Simulation summary

We ran HSE06 on N2 substituting for Se in freestanding monolayer 2H-WSe2 (remark: the same atoms are lower as another defect; not checked against measurements) and found that its neutral defect formation energy referenced to N₂ gas and solid Se is 3.59 eV.
When free-standing 2H-MoS₂ monolayer with Mo at the S site is calculated with r2SCAN+rVV10 (remark: not checked against measurements), the formation energy in the neutral charge state (chemical potentials from bcc Mo and α-S) is 5.26 eV, the defect formation energy in the neutral charge state, Mo-rich limit is 3.87 eV and the defect formation energy in the neutral charge state, S-rich limit is 8.04 eV.